DFT results

r²SCAN gives SrPd2P2 [No. 139] a vibrational free energy F_vib at T = 50 K of 30 meV atom⁻¹, a vibrational free energy F_vib at T = 100 K of 25 meV atom⁻¹, a vibrational free energy F_vib at T = 200 K of 4 meV atom⁻¹, a vibrational free energy F_vib at T = 298 K of -28 meV atom⁻¹, a vibrational free energy F_vib at T = 600 K of -169 meV atom⁻¹ and a vibrational free energy F_vib at T = 1000 K of -416 meV atom⁻¹.
r²SCAN+SOC gives Nb4AlC3 [No. 194] (remark: The undoped crystal's own electrons and holes change the coefficient by 10 μV/K or more up to 10²¹ per cm³ at 300 K, up to 10²¹ at 600 K and up to 10²¹ at 900 K, and the second set's often at heavier doping and lower temperature too. Those values, of which some even have their sign reversed, hang on the overlap, and on giving electrons and holes the same relaxation time. r2SCAN can close a real gap. HSE06 gives these bands no gap) a ni(300 K) of 6e+21 cm⁻³, a ni(600 K) of 6e+21 cm⁻³ and a ni(900 K) of 6e+21 cm⁻³.